Computed values

An In atom (with a share of the trapped electrons; neighbours O at 2.25, 2.30, 2.35 and 2.44 Å; nearest metal Zn at 3.21 Å; 2.29 Å from the defect) at an O vacancy (charge 0; the missing O was bonded to 1 In, 1 Ga and 1 Zn; nearest metals In at 2.3 Å, Zn at 2.3 Å, Ga at 2.6 Å, Ga at 2.6 Å and Zn at 3.2 Å) in amorphous indium gallium zinc oxide with an atomic ratio of In:Ga:Zn = 1:4:1 was studied in HSE06 on r²SCAN geometries (remark: such values missed their lab check, which had only other elements; a learned potential made the glass; it may ionize in a larger cell; includes a lasting rearrangement of the glass), where its ¹¹⁵In quadrupolar coupling constant C_Q equals 208 MHz and its EFG tensor asymmetry equals 0.38.
An In atom (bonded to 6 O; 3.60 Å from the defect) at interstitial H (charge -1; as a hydroxyl; nearest metals Zn at 2.3 Å, Zn at 2.4 Å, Zn at 2.7 Å, In at 2.7 Å and In at 3.0 Å) in amorphous In-Zn oxide (In:Zn = 2:1) was studied in HSE06 on r²SCAN geometries (remark: such values missed their lab check, which had only other elements; a learned potential made the glass; it may ionize in a larger cell; metals trap two of the electrons, and in HSE06 such forms are almost never as stable as charge +1), where its ¹¹⁵In quadrupolar coupling constant C_Q equals 224 MHz.
Within LAK on r²SCAN geometries, an In atom (bonded to 6 O; 2.57 Å from the defect) at interstitial H (charge +1; as a hydroxyl; nearest metals Zn at 2.2 Å, In at 2.6 Å, In at 2.7 Å, In at 2.7 Å and In at 2.9 Å) in amorphous indium zinc oxide with an atomic In:Zn ratio of 1:1 (remark: such values missed their lab check, which had only other elements; a learned potential made the glass; the sign means little, as η is near 1) is found to have a ¹¹⁵In quadrupolar coupling constant C_Q of -221 MHz.
An In atom (neighbours O at 2.07, 2.12, 2.16, 2.27, 2.27 and 2.30 Å; nearest metal In at 3.09 Å; 2.69 Å from the defect) at interstitial H (charge +1; as a hydroxyl; nearest metals In at 2.4 Å, In at 2.4 Å, In at 2.5 Å, In at 2.7 Å and In at 3.5 Å) in glassy In$_{2}$O$_{3}$ was studied in DFT-r2SCAN (remark: such values missed their lab check, which had only other elements; a learned potential made the glass; the structure isn't a minimum in HSE06; the sign means little, as η is near 1), where its ¹¹⁵In quadrupolar coupling constant C_Q equals 257 MHz and its EFG tensor asymmetry equals 0.98.